{"compound": "LiLaTe2", "space_group": "R-3m", "method": "r2SCAN+rVV10", "computed least direct gap [eV]": 2.28}
{"compound": "Nb6RhAu", "space_group": "Pm-3", "method": "r2SCAN", "density [g/cm³]": 10.23, "energy above competing phases [meV/atom]": -1, "cohesive energy [eV/atom]": 6.15, "states at Fermi level [per eV per atom]": 0.87}
{"compound": "caesium germanium chloride", "space_group": "R3m", "method": "r2SCAN", "energy of formation [eV per atom]": -1.46}
{"compound": "Li2VP2", "space_group": "P-4m2", "method": "r2SCAN", "remark": "the magnetic order is undecided", "net moment [μB per atom]": 0.20}